Simulation summary

At the DFT-LDA level, wurtzite Si₀.₅Ge₀.₅ in P6₃mc, no. 186 shows a longitudinal speed of sound in a polycrystal of 6.390 km/s, a transverse speed of sound in a polycrystal of 3.811 km/s and an elastic Debye temperature of 455.8 K.
In the lab, Fe (Im-3m) shows a longitudinal speed of sound of 6 km/s (298 K, isotropic average from elastic moduli). In the lab, Fe (phase not stated) shows a transverse speed of sound of 3240 m/s, or 3.24 km/s (Armco iron (commercially pure)). In the lab, Fe (α, Im-3m) shows a Debye temperature of 467 K (bulk). At the DFT (PBEsol) level, fcc elemental iron (remark: not the ground state; doubtful) shows a longitudinal speed of sound in a polycrystal of 7.667 km/s, a transverse speed of sound in a polycrystal of 4.490 km/s and an elastic Debye temperature of 690.6 K.
According to DFT (PBE), spinel cadmium indium selenide has a longitudinal speed of sound in a polycrystal of 3.601 km/s, a transverse speed of sound in a polycrystal of 1.702 km/s and an elastic Debye temperature of 188.4 K.
According to SevenNet-0 (machine-learned potential), YIr in Pm3̄m, no. 221 (in the LuIr lattice) has a longitudinal speed of sound in a polycrystal of 4.303 km/s, a transverse speed of sound in a polycrystal of 1.748 km/s and an elastic Debye temperature of 221.2 K.
Measurements on AlAs (F-43m) find a longitudinal speed of sound of 5.7 km/s (approximate, derived from GaAs/AlAs superlattice line frequencies with elastic model, along growth axis, Raman folded acoustic phonons) and a Debye temperature of 416 K (single crystal). According to PBE+D3(BJ), NiAs-type AlAs in P63/mmc has a longitudinal speed of sound in a polycrystal of 5.527 km/s, a transverse speed of sound in a polycrystal of 2.918 km/s and an elastic Debye temperature of 371.2 K.
When Mg2SnO4 (Fd-3m) is measured, the longitudinal speed of sound is 6.83 km/s (spinel, polycrystal) and the transverse speed of sound is 3.91 km/s (spinel, polycrystal). According to MACE-MPA-0 (machine-learned potential), normal spinel magnesium orthostannate in Fd3̄m, no. 227 has a longitudinal speed of sound in a polycrystal of 7.103 km/s, a transverse speed of sound in a polycrystal of 3.789 km/s and an elastic Debye temperature of 556.3 K.
In the lab, unstrained Cu3Au (ordered L1_2, Pm-3m) shows a Debye temperature of 285 K (calorimetric). At the PET-OMat-S (machine-learned potential) level, L12 Cu₃Au in Pm3̄m, no. 221 (in the Co₃Au lattice) shows a longitudinal speed of sound in a polycrystal of 4.528 km/s, a transverse speed of sound in a polycrystal of 2.052 km/s and an elastic Debye temperature of 295.5 K.
In the lab, unstrained NbC (NaCl type, Fm-3m) shows a Debye temperature of 740 K (from elastic constants). According to MACE-MPA-0 (machine-learned potential), NbC (columbium carbide) in Fm3̄m, no. 225 (in the VC lattice) has a longitudinal speed of sound in a polycrystal of 10.54 km/s, a transverse speed of sound in a polycrystal of 5.549 km/s and an elastic Debye temperature of 888.6 K.